Computed values

1. C4H4GaI3N2 in P-1: r²SCAN+D4 (remark: doubtful) electron effective mass 5.12 m_e
2. WPS5 in C2/c: r2SCAN density 4.104 g/cm³, mean distance to the nearest neighbour 2.138 Å, lattice constant a 7.575 Å, lattice constant b 10.29 Å, lattice constant c 8.642 Å, β of the conventional cell 115.7 °
3. PtO2 (platinum dioxide), freestanding sheet, with the lattice vectors of SnO2: PBEsol ionization potential 6.84 eV
4. Zn4O3Se in I-42m: r2SCAN formation energy -1.32 eV/atom
5. Hf2MnCo3 in P6_3/mmc: r2SCAN (remark: not the ground state) magnetic moment 0.83 μB/atom
6. BaNiS2O8 in R-3: PBEsol volume 12.2 Å³/atom
7. Cu2CdGeTe4 in Ama2: AM05 density of states within about 0.4 eV of the Fermi level 0.400 states/eV per atom
8. Sb3GaN4 in P3m1, on the lattice of In3GaN4: r2SCAN density of states within about 0.2 eV of the Fermi level 0.410 states/eV per atom
9. C23H12F3NO6Se4 in P-1, on the lattice of C23H12F3NO6S4: r²SCAN+D3(BJ) theoretical band gap 1.12 eV
10. ScO2 (scandium dioxide) in C2/m, -2.4% isotropic strain within the (001) plane: HSE12 theoretical smallest direct gap 5.920 eV, energy relative to the unstrained cell 13.53 meV/atom, mean in-plane stress, positive in tension -8.982 GPa
11. Pd4LiAg2 in Immm: PBEsol formation energy -0.12 eV/atom
12. Nb4Ir4Ga2BiSb in I-4: HSE06 lattice constant a 6.113 Å, lattice constant c 12.21 Å, density 11.73 g/cm³, mean distance to the nearest neighbour 2.590 Å, shortest distance from Nb to its first shell of neighbours 2.548 Å, longest distance from Nb to its first shell of neighbours 3.128 Å
13. Ti3Ru2Ir in I4/mmm, +2.4% isotropic strain within the (001) plane: vdW-DF-cx density of states within about 0.4 eV of the Fermi level 0.899 states/eV per atom
14. CaMgMo2N6 in P1, -2% biaxial strain in the (010) plane: vdW-DF (remark: doubtful: the gap is so narrow that the bands may be inverted) hole mass (harmonic mean over directions) 1.061 m_e
15. CdHg2ZnTe4 in R3m: GW (G0W0@r²SCAN) theoretical smallest direct gap 0.686 eV
16. Ni3RhPt4 in I4/mmm: SevenNet-l3i5 (machine-learned potential) formation energy -0.06 eV/atom
17. Hf2CrZn in P4/mmm, on the lattice of Ti2CrZn: MACE-MPA-0 (machine-learned potential) elastic constant C44 82.58 GPa, Poisson's ratio (Hill average) 0.391, longitudinal speed of sound in a polycrystal 4.913 km/s, transverse speed of sound in a polycrystal 2.080 km/s, elastic Debye temperature 285.8 K
18. SnSi7 in I-42m: PBEsol volume 21.6 Å³/atom
19. CoPt2Ni8 in C2/m, +0.5% isotropic strain within the (010) plane: PBEsol volume 11.4 Å³/atom
20. Li2GeF6 in R3: PBEsol+D3 theoretical smallest direct gap 5.868 eV
21. CrPd12 in Im-3: r2SCAN (remark: not the ground state) volume 15.4 Å³/atom
22. Cr3Au5 in Cmmm, 6 GPa: PBEsol (remark: not the ground state) density of states within about 0.2 eV of the Fermi level 0.873 states/eV per atom, spin polarisation near the Fermi level 39.92 %, largest spin moment on one atom 3.577 μB
23. Hf3ZrS3Se5 in Cm: rev-vdW-DF2 formation energy -1.49 eV/atom
24. KVF2Cl2 in P4/mmm: MACE-MPA-0 (machine-learned potential) bulk modulus 46 GPa
25. W2CoNiSi2 in R-3m, with the lattice vectors of Ta2CoNiSi2: HSE06 theoretical band gap 0.00 eV
26. Co6PtNi in C2/m, +2.4% uniaxial strain along [100]: r2SCAN density of states within about 0.2 eV of the Fermi level 0.808 states/eV per atom, spin polarisation near the Fermi level -67.05 %, largest spin moment on one atom 2.013 μB
27. KRb3Li4Te4 in Amm2: r2SCAN volume 32.0 Å³/atom
28. hexagonal titanium diboride: PBEsol formation energy -1.13 eV/atom [expt.: formation enthalpy = -324.1 kJ/mol (hexagonal)]
29. Sn5ZnSe5Te in Pmm2: LDA theoretical band gap 0.00 eV
30. Cd2Be3Te5 in I-4m2: PBEsol formation energy -0.31 eV/atom
31. MnAlGe in Pmmn, spins up-down-up-down: HISS (remark: doubtful: it includes the strain energy of another functional's geometry) energy relative to the parallel start 6.825 meV per Mn atom
32. C3Cl3N3 in C2/c, 8 GPa: r²SCAN+D4 electron effective mass 2.61 m_e